DD-PBE0 gives Cd2KRbCl4Br2 [I4/mmm, #139] a calculated band gap of 3.9 eV.
LAK gives Pb5S3Te2 [I-4m2] a hole mass (harmonic mean over directions) of 0.390 m_e.
PET-OMat-S (machine-learned potential) gives Al6Zr2Sc [P6/mmm, #191] a bulk modulus of 98 GPa.
HSE03+SOC gives Hf3VN4 [Pmm2] a density of states within about 0.2 eV of the Fermi level of 0.371 states/eV per atom.
MACE-MPA-0 (machine-learned potential) predicts that Ga5In3P2As6 [R3m, #160] has a volume of 25 Å³/atom.
LDA gives VNbB8 [C2/m, #12] a volume of 8 Å³/atom.
PBEsol gives AlCo2Fe2 [R-3m, #166] (remark: without LO-TO splitting) a highest zone-center phonon frequency of 365 cm-1.
HISS gives In2ScYN4 [P4mm, #99] (under biaxial strain of +2% in the (001) plane, other dimensions fixed) a lowest optical phonon at the zone centre (negative if imaginary) of 99.04 cm⁻¹.
PBEsol+DMFT gives Hf3MnO [Pm-3m] a largest lasting moment of a d shell in the paramagnet of 3.321 μB and a largest instantaneous moment of a d shell of 3.543 μB.
PET-OMat-S+D3(BJ) (machine-learned potential) gives Al2Ga2BAs5 [R3m, #160] (remark: without LO-TO splitting) a highest zone-center phonon frequency of 637 cm-1.
PBEsol predicts that Al5IrRh4 [P4/mmm, #123] (remark: without LO-TO splitting) has a highest zone-center phonon frequency of 419 cm-1.
MACE-MPA-0+D3(BJ) (machine-learned potential) predicts that ZnCa4O5 [I4, #79] (shear strain of +1.8% between the [001] and [110] directions) has a lowest optical phonon at the zone centre (negative if imaginary) of 115.7 cm⁻¹.
rVV10 gives MoTi3S2Se6 [Pmm2, #25] a bulk modulus of 45 GPa.
HSE06 predicts that Ti2PbCaO6 [Amm2, #38] has a calculated band gap of 3.6 eV.
RPA@r²SCAN gives PtCoSi4 [P4/mmm, #123] (remark: doubtful: the cell and its end members may not have kept one structure) an energy of mixing from CoSi2 and PtSi2 in the Fm-3m structure of -19.02 meV/atom.
Experimentally, MgGa2O4 (spinel, Fd-3m) has a thermal conductivity of 16.26 W/(m K) (single crystal, 298 K). r2SCAN gives magnesium gallate (MgGa2O4) [R3m, #160] (remark: doubtful) a mean lattice thermal conductivity at 300 K of 19.26 W/(m K), a lattice thermal conductivity across the c axis at 300 K of 19.30 W/(m K) and a mean lattice thermal conductivity at 300 K with a single isotope of each element of 19.43 W/(m K).